DFT results

At the DFT-r2SCAN level, a neutral Zn-on-Al antisite (Zn_Al) in AlZnLa in C2/m, No. 12 (24-atom supercell) shows a mean outward NN displacement Δr around the defect of -0.007 Å and a largest displacement of a host atom of 0.044 Å.

At the DFT-PBEsol level, a neutral Cu vacancy in Sr2UCu2S5 in C2/m (30-atom cell) shows a mean outward NN displacement Δr around the defect of 0.034 Å and a largest displacement of a host atom of 0.133 Å.

According to DFT-r2SCAN, a neutral vacant Ta site (Va_Ta) in WTaN in P3m1, No. 156 (27-atom supercell) has a mean outward NN displacement Δr around the defect of -0.104 Å and a largest displacement of a host atom of 0.141 Å.

At the DFT-r2SCAN level, a neutral Sc-on-Mg antisite (Sc_Mg) (next to 2 La, 10 Mg and 2 Sc) in ScLaMg6 in P4/mmm, No. 123 (32-atom supercell) shows a mean outward NN displacement Δr around the defect of -0.017 Å and a largest displacement of a host atom of 0.050 Å.